When AgCr₂PaO₈ (space group I4̄m2) is calculated with r2SCAN meta-GGA, the bulk modulus is 143 GPa.